Computed values

Crystal	Case	Method	Minimum Cl-Co distance between adsorbate Cl and surface Co [angstrom]
atomic Cl adsorbed on bare Co(0001)	coverage 1.19 per nm²	rev-vdW-DF2	2.33